bare CoSi2(111), ending in a Si-Co-Si trilayer, ordered monolayer of the carboxylic acid C11H5F17O2 (R-COOH → RCOO* + ½ H2, R = 1H,1H,2H,2H-perfluorodecyl), 2.34 molecules per nm², 2 per cell by rev-vdW-DF2 (remark: not checked against measurements) => grafting energy per molecule from the vapour onto the ungrafted surface (favourable when negative) -1.61 eV, monolayer formation energy per unit area from the uncoated surface and the gas (negative if favourable) -3.8 eV/nm², φ (uncoated substrate) 5.31 eV